Within DFT (r2SCAN), LiRhSi4 [I4/mcm] is found to have a net moment of 0.00 μB per atom. Within DFT (r2SCAN), LiMoN$_{2}$ [R3m] (remark: the magnetic order is undecided) is found to have a net moment of 0.07 μB per atom. Within r²SCAN+rVV10, YCu2Si2 [I4/mmm] is found to have a net moment of 0.00 μB per atom. Within DFT (r2SCAN), CaBeC [P4/nmm] is found to have a net moment of 0.00 μB per atom. Nb3S4 [P63/m] was studied in r²SCAN+rVV10, where its net moment equals 0.00 μB per atom. Within DFT (r2SCAN), ScMoC$_{2}$ [P6$_{3}$/mmc] is found to have a net moment of 0.00 μB per atom. Within DFT (r2SCAN), epsilon-iron carbide is found to have a net moment of 1.75 μB per atom. When Fe3C (cementite, Pnma) is measured, the saturation moment per atom is 1.2 μB (291 K, average per Fe atom at 18 C). ScNbB$_{4}$ [P6/mmm] was studied in DFT (PBEsol), where its net moment equals 0.00 μB per atom. Within DFT (r2SCAN), CaTiN$_{2}$ [P4/nmm] is found to have a net moment of 0.00 μB per atom. CaMg$_{2}$Sn$_{2}$ [I4/mmm] was studied in DFT (r2SCAN), where its net moment equals 0.00 μB per atom. copper germanide (Cu$_{3}$Ge) [Cmmm] was studied in DFT (r2SCAN), where its net moment equals 0.00 μB per atom. TlInPb2 [P4/mmm] was studied in DFT (r2SCAN), where its net moment equals 0.00 μB per atom. phosphorus triiodide (PI$_{3}$) [P31m] was studied in rev-vdW-DF2, where its net moment equals 0.00 μB per atom. Within r²SCAN+rVV10, BaIn$_{2}$Po$_{4}$ [I422] is found to have a net moment of 0.00 μB per atom. Within DFT (r2SCAN), Cs$_{3}$Rh$_{6}$Pb$_{2}$Bi$_{4}$ [I4/mmm] is found to have a net moment of 0.00 μB per atom. Within DFT (r2SCAN), YScIr [Pnma] is found to have a net moment of 0.00 μB per atom.